bare Ru(0001), reaction [C2H3O2]* + Ru(acac)2(CO)2 → [C2H3O2]Ru(acac)2(CO)* + CO (Ru(acac)2(CO)2 = bis(acetylacetonato)dicarbonylruthenium) at a full inhibitor layer of acetic acid (bound by AcOH → C2H3O2* + ½ H2; 7.6 per nm²), less one molecule per cell,, 1.57 nm² cell; r2SCAN+rVV10 (remark: an unconfirmed saddle); reacting Ru-O distance at the transition state: 2.10 Å; reacting Ru-C distance at the transition state: 2.63 Å